## bare RuAl (110) substrate, surface Al atom (bonded to 6 Ru and 3 Al, and to F and C of the adsorbate; 0.1 Å above the adsorbate-free surface's top heavy atom) beside reacted CF (split into C (on Al and Ru) and F (on Al and Ru)), coverage = 1.00/nm2
r2SCAN+rVV10 results
remark: other products may be lower
shortest Al–Ru bond: 2.54 Å
longest Al–Ru bond: 2.70 Å
min. Al-Al bond distance: 2.96 Å
largest bonded Al–Al distance: 2.97 Å
interatomic distance of the Al-F bond (substrate to adsorbate): 1.76 Å
interatomic distance of the Al-C bond (substrate to adsorbate): 2.36 Å